[LDA (VWN)] SnCdTe2 (R-3m): calculated E_gap = 0.00 eV
[PBE] (101̄0) Zr₂CN surface (P3̄m1), 5.6-Å-thick slab: calculated E_gap = 0.00 eV